isolated Sb atom on a suspended pristine 1T-SnS2 monolayer, at the transition state for passing through by r²SCAN+rVV10 (remark: the spin state depends on the k-mesh) → m_Hirshfeld(Sb) 0.02 μB, total magnetization 1 μB
bare Cu2O(111), ordered monolayer of the thiol C6HF5S (R-SH → RS* + H*, R = pentafluorophenyl, H* on a surface anion), 3.23 molecules per nm², 2 per cell by optB88-vdW on rev-vdW-DF2 geometries (remark: this kind of calculation missed its lab check; such changes were mostly too negative; a non-stoichiometric surface may be more stable; the molecules pull a cation off the surface, and may etch it) → Φ_coated − Φ_uncoated (step in E_vac at zero band bending) 0.10 eV
the reaction Ta(HBr)NBr3* → TaNBr3* + HBr* on N-terminated ε-TaN(10-11) by RPBE//rev-vdW-DF2 (remark: this method puts whole depositions too far uphill) → energy change of the surface reaction, each species adsorbed on its own -1.11 eV
Ge(111) with a monolayer of H (one on each outermost Ge atom), etch step (*Ge)SiHF2 + H2O(g) → *GeH + SiHF2(OH)(g) (H2O breaking the last Si-Ge back bond), 1.25 nm² cell by transition-state theory on HSE06-D3(BJ)//r²SCAN+rVV10 (remark: r2SCAN+rVV10 missed its lab check on barriers) → common logarithm of the rate in s⁻¹ per empty site for crossing the barrier from the gas at 1 Torr and 25 °C -14.5, common logarithm of the rate in s⁻¹ per empty site for crossing the barrier from the gas at 1 Torr and 250 °C -7.6, common logarithm of the rate in s⁻¹ per empty site for crossing the barrier from the gas at 1 Torr and 600 °C -3.8, log₁₀ of the surface reaction rate constant k (s⁻¹) from the adsorbed state at 25 °C -6.8
the reaction Ir(Me-amd)(CO)2* + O* → Ir(CH3NC(CH3)NCH2)(CO)2* + OH* on Ir(111), Me-amd: N,N'-dimethylacetamidinate by optB88-vdW//rev-vdW-DF2 (remark: the same calculation in rev-vdW-DF2 missed its lab check) → transition-state energy relative to the separately adsorbed reactants 1.30 eV
thermal ALD of CuAl2 on Al-terminated θ-CuAl2(001) from [CuCl]3, then Al(N(CH3)2)3, then H2, doses: 10 Pa for 2 s then 100 Pa for 10 s then 100 Pa for 10 s, with 5 s purges by a mean-field microkinetic model on RPBE//rev-vdW-DF2 (worse than guessing on published processes) (remark: this model missed its lab check; growth from the precursor alone may be false; saturation is unsure, as dense layers rebuild the surface; no growth of CuAl2, with solid C favoured; that may be false, as this functional puts deposition too far uphill; a gap in growth may be false, as a full layer can jam in the model) → net Al deposition per ALD cycle at 200 °C 0.00 atoms/nm², net Cu deposition per ALD cycle at 200 °C 0.024 atoms/nm²
aqueous conversion of [Mn(H2PO4)(H2O)5]⁺ (octahedral, sextet, ligand bound by 1 phosphoryl O, protonated at phosphoryl O ×2) to [Mn(H2PO4)(H2O)4]⁺ (trigonal bipyramidal, sextet, ligand bound by 1 phosphoryl O, protonated at phosphoryl O ×2), balanced by liquid water; ligand, in any protonation state: phosphate by PBE0-D3(BJ)/SMD//B3LYP-D4 with no outer waters (remark: not checked against measurements) → standard ΔG at 25 °C 14.8 kJ mol⁻¹
amorphous In-Zn mixed oxide with a molar In-to-Zn ratio of 1:3, In atom (bonded to 5 O; 2.07 Å from the defect) at an O vacancy (charge +2; the missing O was bonded to 1 In and 3 Zn; nearest metals In at 2.1 Å, Zn at 2.3 Å, Zn at 2.7 Å, Zn at 3.1 Å and Zn at 3.2 Å) by HSE06 on r²SCAN geometries (remark: such values missed their lab check, which had only other elements; a learned potential made the glass; the sign means little, as η is near 1) → nuclear quadrupole interaction constant C_Q(¹¹⁵In) -150 MHz
fluorinated ZnO(10-10) in the wurtzite structure, 11.9×10¹⁴ F/cm², reaction Zn(tfac)* + F* + Htfac(g) → Zn(tfac)2* + HF(g) (tfac = trifluoroacetylacetonate) at a top Zn atom (originally bonded to 4 F and 1 O), 1.34 nm² cell by r²SCAN+rVV10 (remark: not checked against measurements; the surface is metastable, as it has a lower form) → reaction energy of the ligand's uptake -0.52 eV
amorphous oxide with a metal composition of In:Ga:Zn = 2:2:1, In atom (bonded to 6 O; 2.67 Å from the defect) at interstitial H (charge -1; as a hydroxyl; nearest metals Ga at 2.3 Å, In at 2.6 Å, In at 2.7 Å, Ga at 2.7 Å and In at 2.9 Å) by HSE06 on r²SCAN geometries (remark: such values missed their lab check, which had only other elements; a learned potential made the glass; the structure isn't a minimum in HSE06; metals trap two of the electrons, and in HSE06 such forms are almost never as stable as charge +1) → nuclear quadrupole interaction constant C_Q(¹¹⁵In) 287 MHz
amorphous InGaZnO4 cooled from the melt at 3 K/ps, O atom (bonded to 1 In, 2 Ga and 1 Zn at 1.90 to 2.34 Å), defect-free, quenched sample 7 by r²SCAN with semicore states (remark: such values missed their lab check; a learned potential made the glass) → NQCC C_Q for ¹⁷O -0.81 MHz
an O vacancy in amorphous Ga-Zn oxide (Ga:Zn = 5:1), mean over sites by HSE06 + transition-state theory with r²SCAN prefactors (remark: a learned potential made the glass; not checked against measurements) → log10(k/s⁻¹) for the lowest-barrier vacancy jump at 100 °C, q = +2 3.0, log10(k/s⁻¹) for the lowest-barrier vacancy jump at 250 °C, q = +2 5.9, log10(k/s⁻¹) for the lowest-barrier vacancy jump at 400 °C, q = +2 7.5